crystal & symmetry & case & theory & remark & result \\
\hline
WSiC2 & P6_3mc & - & DFT-PBE & - & lattice constant a 3.110 Å; lattice constant c 11.26 Å \\
NiCoSi4 & P4/mmm & neutral Co vacancy, 24-atom simulation cell & optB86b-vdW & - & density of states within about 0.4 eV of the Fermi level 0.230 states/eV per atom \\
AlB2P2As & Imm2 & substitutional Sn on the Al site, site fraction 1/5 & DFT-PBE & doubtful: it includes the strain energy of another functional's geometry & substitution energy 2.31 eV \\
Mo2Se3Te & P3m1 & substitutional Sb on the Mo site (next to 3 Se and 3 Te), site fraction 1/8 & rVV10 & - & calculated gap between filled and empty levels 0.000 eV \\
(0 0 1)-oriented chromium(II) telluride surface & Fm-3m & slab thickness = 14.3 Å & r2SCAN+rVV10 & - & work function 4.41 eV \\
GaInSe2 & P6_3mc & - & PET-OMAD-S+D3(BJ) (machine-learned potential) & - & volume 25.1 Å³ per atom \\
(0 0 1)-oriented metallic silver surface & Fm-3m & slab thickness = 12.2 Å & DFT-PBEsol & - & mean distance to the nearest neighbour 2.848 Å; distance between the film's outermost nuclei 10.09 Å; shortest distance between two atoms 2.839 Å \\
ilmenite-type magnesium metagermanate & - & neutral Mg vacancy, 40-atom simulation cell & WC & - & net spin moment of the cell 2 μB; largest spin moment on one atom 0.301 μB \\